DFT results

Compound	Space group	System	Theory	Remark	Result
LaGeS3	P21/c, no. 14	n-type carriers	r²SCAN + spin-orbit coupling	-	Seebeck coefficient at 300 K (doping 1e+18 per cm³) -574 μV/K; Seebeck coefficient at 300 K (doping 1e+19 per cm³) -378 μV/K; Seebeck coefficient at 300 K (doping 1e+20 per cm³) -194 μV/K; Seebeck coefficient at 300 K (doping 1e+21 per cm³) -64 μV/K
InSiTe	R-3m, no. 166	holes	r²SCAN + spin-orbit coupling	The undoped crystal's own electrons and holes change the coefficient by 10 μV/K or more up to 10¹⁸ per cm³ at 600 K and up to 10¹⁹ at 900 K, and the second set's often at heavier doping and lower temperature too. Those values, of which some even have their sign reversed, hang on the gap, and on giving electrons and holes the same relaxation time. r2SCAN usually makes a gap too narrow. HSE06 gives these bands a gap of 0.78 eV	Seebeck coefficient at 300 K (doping 1e+18 per cm³) 374 μV/K; Seebeck coefficient at 300 K (doping 1e+19 per cm³) 189 μV/K; Seebeck coefficient at 300 K (doping 1e+20 per cm³) 61 μV/K
beta-Zr2N2S	-	n-type carriers	r²SCAN + spin-orbit coupling	The undoped crystal's own electrons and holes change the coefficient by 10 μV/K or more up to 10¹⁸ per cm³ at 900 K, and the second set's often at heavier doping and lower temperature too. Those values hang on the gap, and on giving electrons and holes the same relaxation time. r2SCAN usually makes a gap too narrow. HSE06 gives these bands a gap of 1.43 eV	Seebeck coefficient at 300 K (doping 1e+18 per cm³) -455 μV/K; Seebeck coefficient at 300 K (doping 1e+19 per cm³) -261 μV/K; Seebeck coefficient at 300 K (doping 1e+20 per cm³) -97 μV/K; Seebeck coefficient at 300 K (doping 1e+21 per cm³) -25 μV/K
BiSb3Te6	Cm, no. 8	holes	r²SCAN + spin-orbit coupling	The undoped crystal's own electrons and holes change the coefficient by 10 μV/K or more up to 10¹⁸ per cm³ at 300 K, up to 10¹⁹ at 600 K and up to 10²⁰ at 900 K, and the second set's often at heavier doping and lower temperature too. Those values hang on the gap, and on giving electrons and holes the same relaxation time. r2SCAN usually makes a gap too narrow. HSE06 gives these bands a gap of 0.12 eV	Seebeck coefficient at 300 K (doping 1e+18 per cm³) 192 μV/K; Seebeck coefficient at 300 K (doping 1e+19 per cm³) 262 μV/K; Seebeck coefficient at 300 K (doping 1e+20 per cm³) 116 μV/K; Seebeck coefficient at 300 K (doping 1e+21 per cm³) 21 μV/K
K2NaAlF6	Fm-3m	electrons	HSE06 + spin-orbit coupling	-	Seebeck coefficient at 300 K (doping 1e+18 per cm³) -413 μV/K; Seebeck coefficient at 300 K (doping 1e+19 per cm³) -221 μV/K; Seebeck coefficient at 300 K (doping 1e+20 per cm³) -72 μV/K
KScH2As2O8	C2/c, no. 15	n-type carriers	HSE06 + spin-orbit coupling	-	Seebeck coefficient at 300 K (doping 1e+18 per cm³) -413 μV/K; Seebeck coefficient at 300 K (doping 1e+19 per cm³) -221 μV/K; Seebeck coefficient at 300 K (doping 1e+20 per cm³) -73 μV/K
Sr4V2O9	P-3c1, no. 165	holes	r²SCAN + spin-orbit coupling	The holes are so heavy that they may hop rather than move in bands, which the calculation assumes	Seebeck coefficient at 300 K (doping 1e+18 per cm³) 823 μV/K; Seebeck coefficient at 300 K (doping 1e+19 per cm³) 625 μV/K; Seebeck coefficient at 300 K (doping 1e+20 per cm³) 426 μV/K; Seebeck coefficient at 300 K (doping 1e+21 per cm³) 223 μV/K
pyrite-type GeN2	-	holes	r²SCAN + spin-orbit coupling	-	Seebeck coefficient at 300 K (doping 1e+18 per cm³) 589 μV/K; Seebeck coefficient at 300 K (doping 1e+19 per cm³) 391 μV/K; Seebeck coefficient at 300 K (doping 1e+20 per cm³) 199 μV/K; Seebeck coefficient at 300 K (doping 1e+21 per cm³) 55 μV/K
YOF	Pnma	holes	r²SCAN + spin-orbit coupling	-	Seebeck coefficient at 300 K (doping 1e+18 per cm³) 709 μV/K; Seebeck coefficient at 300 K (doping 1e+19 per cm³) 512 μV/K; Seebeck coefficient at 300 K (doping 1e+20 per cm³) 322 μV/K; Seebeck coefficient at 300 K (doping 1e+21 per cm³) 180 μV/K
BiNbO4	I41/a, no. 88	holes	r²SCAN + spin-orbit coupling	-	Seebeck coefficient at 300 K (doping 1e+18 per cm³) 673 μV/K; Seebeck coefficient at 300 K (doping 1e+19 per cm³) 474 μV/K; Seebeck coefficient at 300 K (doping 1e+20 per cm³) 278 μV/K; Seebeck coefficient at 300 K (doping 1e+21 per cm³) 98 μV/K
LiMg2Ga	Fm-3m	holes	r²SCAN + spin-orbit coupling	The undoped crystal's own electrons and holes change the coefficient by 10 μV/K or more up to 10²¹ per cm³ at 300 K, up to 10²¹ at 600 K and up to 10²¹ at 900 K, and the second set's often at heavier doping and lower temperature too. Those values, of which some even have their sign reversed, hang on the overlap, and on giving electrons and holes the same relaxation time. r2SCAN can close a real gap. HSE06 gives these bands no gap	Seebeck coefficient at 300 K (doping 1e+18 per cm³) -1 μV/K; Seebeck coefficient at 300 K (doping 1e+19 per cm³) -1 μV/K; Seebeck coefficient at 300 K (doping 1e+20 per cm³) -1 μV/K; Seebeck coefficient at 300 K (doping 1e+21 per cm³) 3 μV/K
Ag2GaAlS4	I-4, no. 82	holes	HSE06 + spin-orbit coupling	-	Seebeck coefficient at 300 K (doping 1e+18 per cm³) 653 μV/K; Seebeck coefficient at 300 K (doping 1e+19 per cm³) 457 μV/K; Seebeck coefficient at 300 K (doping 1e+20 per cm³) 280 μV/K; Seebeck coefficient at 300 K (doping 1e+21 per cm³) 136 μV/K
BaSrHfSnO6	F-43m, no. 216	holes	HSE06 + spin-orbit coupling	-	Seebeck coefficient at 300 K (doping 1e+18 per cm³) 729 μV/K; Seebeck coefficient at 300 K (doping 1e+19 per cm³) 531 μV/K; Seebeck coefficient at 300 K (doping 1e+20 per cm³) 335 μV/K; Seebeck coefficient at 300 K (doping 1e+21 per cm³) 152 μV/K
Ba6Nb2O11	P1, no. 1	holes	HSE06 + spin-orbit coupling	The holes are so heavy that they may hop rather than move in bands, which the calculation assumes	Seebeck coefficient at 300 K (doping 1e+18 per cm³) 747 μV/K; Seebeck coefficient at 300 K (doping 1e+19 per cm³) 548 μV/K; Seebeck coefficient at 300 K (doping 1e+20 per cm³) 349 μV/K; Seebeck coefficient at 300 K (doping 1e+21 per cm³) 143 μV/K
In2O(AsO4)	P-1, no. 2	holes	HSE06 + spin-orbit coupling	-	Seebeck coefficient at 300 K (doping 1e+18 per cm³) 682 μV/K; Seebeck coefficient at 300 K (doping 1e+19 per cm³) 483 μV/K; Seebeck coefficient at 300 K (doping 1e+20 per cm³) 287 μV/K; Seebeck coefficient at 300 K (doping 1e+21 per cm³) 107 μV/K
Ba2Pb	Pnma	holes	r²SCAN + spin-orbit coupling	The undoped crystal's own electrons and holes change the coefficient by 10 μV/K or more up to 10¹⁸ per cm³ at 300 K, up to 10¹⁹ at 600 K and up to 10²⁰ at 900 K, and the second set's often at heavier doping and lower temperature too. Those values, of which some even have their sign reversed, hang on the gap, and on giving electrons and holes the same relaxation time. r2SCAN usually makes a gap too narrow. HSE06 gives these bands a gap of 0.28 eV	Seebeck coefficient at 300 K (doping 1e+18 per cm³) 303 μV/K; Seebeck coefficient at 300 K (doping 1e+19 per cm³) 226 μV/K; Seebeck coefficient at 300 K (doping 1e+20 per cm³) 92 μV/K; Seebeck coefficient at 300 K (doping 1e+21 per cm³) 42 μV/K
NaErS2	R-3m, no. 166	n-type carriers	hybrid DFT (HSE06)	-	Seebeck coefficient at 300 K (doping 1e+18 per cm³) -529 μV/K; Seebeck coefficient at 300 K (doping 1e+19 per cm³) -332 μV/K; Seebeck coefficient at 300 K (doping 1e+20 per cm³) -151 μV/K; Seebeck coefficient at 300 K (doping 1e+21 per cm³) -41 μV/K
Sr3BN3	P4/mmm, no. 123	holes	HSE06 + spin-orbit coupling	-	Seebeck coefficient at 300 K (doping 1e+18 per cm³) 548 μV/K; Seebeck coefficient at 300 K (doping 1e+19 per cm³) 351 μV/K; Seebeck coefficient at 300 K (doping 1e+20 per cm³) 172 μV/K; Seebeck coefficient at 300 K (doping 1e+21 per cm³) 40 μV/K
Mg3Nb2O8	C2/m, no. 12	n-type carriers	r²SCAN + spin-orbit coupling	-	Seebeck coefficient at 300 K (doping 1e+18 per cm³) -699 μV/K; Seebeck coefficient at 300 K (doping 1e+19 per cm³) -501 μV/K; Seebeck coefficient at 300 K (doping 1e+20 per cm³) -310 μV/K; Seebeck coefficient at 300 K (doping 1e+21 per cm³) -151 μV/K
AuAsTe	Pca21, no. 29	n-type carriers	HSE06 + spin-orbit coupling	-	Seebeck coefficient at 300 K (doping 1e+18 per cm³) -418 μV/K; Seebeck coefficient at 300 K (doping 1e+19 per cm³) -226 μV/K; Seebeck coefficient at 300 K (doping 1e+20 per cm³) -78 μV/K; Seebeck coefficient at 300 K (doping 1e+21 per cm³) -43 μV/K
BaYCuS3	Cmcm, no. 63	holes	HSE06 + spin-orbit coupling	-	Seebeck coefficient at 300 K (doping 1e+18 per cm³) 512 μV/K; Seebeck coefficient at 300 K (doping 1e+19 per cm³) 320 μV/K; Seebeck coefficient at 300 K (doping 1e+20 per cm³) 162 μV/K; Seebeck coefficient at 300 K (doping 1e+21 per cm³) 60 μV/K
KAl2(PO4)2F·4H2O	Pba2, no. 32	holes	r²SCAN + spin-orbit coupling	The holes are so heavy that they may hop rather than move in bands, which the calculation assumes	Seebeck coefficient at 300 K (doping 1e+18 per cm³) 808 μV/K; Seebeck coefficient at 300 K (doping 1e+19 per cm³) 609 μV/K; Seebeck coefficient at 300 K (doping 1e+20 per cm³) 410 μV/K; Seebeck coefficient at 300 K (doping 1e+21 per cm³) 208 μV/K
γ0-Li2MgSiO4	-	holes	r²SCAN + spin-orbit coupling	The holes are so heavy that they may hop rather than move in bands, which the calculation assumes	Seebeck coefficient at 300 K (doping 1e+18 per cm³) 758 μV/K; Seebeck coefficient at 300 K (doping 1e+19 per cm³) 559 μV/K; Seebeck coefficient at 300 K (doping 1e+20 per cm³) 361 μV/K; Seebeck coefficient at 300 K (doping 1e+21 per cm³) 166 μV/K
Rb4OBr2	I4/mmm, no. 139	n-type carriers	HSE06 + spin-orbit coupling	-	Seebeck coefficient at 300 K (doping 1e+18 per cm³) -377 μV/K; Seebeck coefficient at 300 K (doping 1e+19 per cm³) -190 μV/K; Seebeck coefficient at 300 K (doping 1e+20 per cm³) -57 μV/K
BaSrAg2P2	P-3m1, no. 164	holes	HSE06 + spin-orbit coupling	-	Seebeck coefficient at 300 K (doping 1e+18 per cm³) 382 μV/K; Seebeck coefficient at 300 K (doping 1e+19 per cm³) 196 μV/K; Seebeck coefficient at 300 K (doping 1e+20 per cm³) 60 μV/K
SrCaMgP2	Cmc21	holes	r²SCAN + spin-orbit coupling	-	Seebeck coefficient at 300 K (doping 1e+18 per cm³) 452 μV/K; Seebeck coefficient at 300 K (doping 1e+19 per cm³) 258 μV/K; Seebeck coefficient at 300 K (doping 1e+20 per cm³) 99 μV/K; Seebeck coefficient at 300 K (doping 1e+21 per cm³) 44 μV/K
Zn2GeSiN4	P21, no. 4	n-type carriers	HSE06 + spin-orbit coupling	-	Seebeck coefficient at 300 K (doping 1e+18 per cm³) -332 μV/K; Seebeck coefficient at 300 K (doping 1e+19 per cm³) -151 μV/K; Seebeck coefficient at 300 K (doping 1e+20 per cm³) -41 μV/K
Cu2CdGeTe2S2	Fmm2, no. 42	n-type carriers	r²SCAN + spin-orbit coupling	The undoped crystal's own electrons and holes change the coefficient by 10 μV/K or more up to 10¹⁹ per cm³ at 600 K and up to 10¹⁹ at 900 K, and the second set's often at heavier doping and lower temperature too. Those values hang on the gap, and on giving electrons and holes the same relaxation time. r2SCAN usually makes a gap too narrow. HSE06 gives these bands a gap of 0.72 eV	Seebeck coefficient at 300 K (doping 1e+18 per cm³) -327 μV/K; Seebeck coefficient at 300 K (doping 1e+19 per cm³) -162 μV/K; Seebeck coefficient at 300 K (doping 1e+20 per cm³) -53 μV/K
Ag2HgSnS4	Pmn21	electrons	r²SCAN + spin-orbit coupling	The undoped crystal's own electrons and holes change the coefficient by 10 μV/K or more up to 10¹⁸ per cm³ at 600 K and up to 10¹⁹ at 900 K, and the second set's often at heavier doping and lower temperature too. Those values hang on the gap, and on giving electrons and holes the same relaxation time. r2SCAN usually makes a gap too narrow. HSE06 gives these bands a gap of 1.04 eV	Seebeck coefficient at 300 K (doping 1e+18 per cm³) -200 μV/K; Seebeck coefficient at 300 K (doping 1e+19 per cm³) -70 μV/K; Seebeck coefficient at 300 K (doping 1e+20 per cm³) -24 μV/K
Sr2Nb2O7	Cmcm, no. 63	n-type carriers	r²SCAN + spin-orbit coupling	-	Seebeck coefficient at 300 K (doping 1e+18 per cm³) -477 μV/K; Seebeck coefficient at 300 K (doping 1e+19 per cm³) -283 μV/K; Seebeck coefficient at 300 K (doping 1e+20 per cm³) -114 μV/K; Seebeck coefficient at 300 K (doping 1e+21 per cm³) -41 μV/K
BaCu2SnSe4	Ama2, no. 40	n-type carriers	HSE06 + spin-orbit coupling	-	Seebeck coefficient at 300 K (doping 1e+18 per cm³) -316 μV/K; Seebeck coefficient at 300 K (doping 1e+19 per cm³) -152 μV/K; Seebeck coefficient at 300 K (doping 1e+20 per cm³) -98 μV/K; Seebeck coefficient at 300 K (doping 1e+21 per cm³) -29 μV/K
Cu2MgSnTe4	I-4	holes	HSE06 + spin-orbit coupling	-	Seebeck coefficient at 300 K (doping 1e+18 per cm³) 439 μV/K; Seebeck coefficient at 300 K (doping 1e+19 per cm³) 248 μV/K; Seebeck coefficient at 300 K (doping 1e+20 per cm³) 95 μV/K; Seebeck coefficient at 300 K (doping 1e+21 per cm³) 29 μV/K